Computed values

Formula  System  Functional  Remark  Energy change from the stoichiometric interface (relative to O2 at 0 K, uncorrected) [eV per O removed]
ferroelectric Pca2_1 HfO2(111) film sandwiched between Ru(0001) electrodes under short-circuit conditions  6 cation planes thick, hcp Ru strained to fit the film, abrupt single-domain model, polarization counted from cubic fluorite, with 1/2 O removed for each outermost cation at its top interface, polarized away from the top interface  RPBE on r²SCAN+rVV10 geometries  not checked against measurements; includes any change in the interface's reconstruction  3.33